Calculated properties

We ran r²SCAN+rVV10 on CsAuSn14Te14 [I4/m] and found that its crystallographic density D_x is 6.58 g/cm^3, its formation energy with respect to competing phases is 53 meV/atom, its cohesion energy is 3.22 eV atom⁻¹ and its density of states at the Fermi level is 0.23 per eV per atom.

We ran r²SCAN+rVV10 on rubidium(I) oxide (Rb2O) [P-3m1, trigonal] and found that its crystallographic density D_x is 3.69 g/cm^3 and its cohesion energy is 2.56 eV atom⁻¹. In experiments on Rb2O (Fm-3m), the cohesive energy is 177.8 kcal/mol (atomization energy per formula unit). In experiments on Rb2O (cubic, Fm-3m), the density is 4 g/cm³ (298 K).